Calculations on hexagonal HfTiBS (space group P63mc, No. 186) with GGA-PBEsol yield a bulk resistivity at room temperature of 27.3 micro-ohm cm.
Calculations on Ta2VCN2 (space group Cm) with GGA-PBEsol yield a speed of sound (shear waves, polycrystal) of 4.157 km/s and an elastic-constant Debye temperature TD of 633.9 K.
Calculations on orthorhombic Mg2Pd2Al (space group Immm, No. 71) with PET-OMat-S (machine-learned potential) yield a min. optical phonon freq. at Γ (imag. as negative) of 58.09 cm-1.
Calculations on orthorhombic Al5P3As2 (space group Imm2, No. 44) with GGA-PBEsol yield an E_f of -0.51 eV per atom.
Calculations on monoclinic MoNiSi2 (space group Cm, No. 8) with GGA-PBEsol (remark: without LO-TO splitting) yield a maximum zone-center phonon frequency (no LO-TO splitting) of 442 cm-1.
With PET-OMAD-S (machine-learned potential), we obtain for PtBiTe (space group Pmn21) (+1.6% uniaxial strain along [001]) an average volume per atom of 26.0 A^3/atom.
With GGA-PBEsol, we obtain for trigonal Sr2CdO3 (space group P-3m1, No. 164) an average volume per atom of 15.3 A^3/atom.
With LDA, we obtain for rhombohedral Hf2NbSe6 (space group R-3, No. 148) an average volume per atom of 22.0 A^3/atom.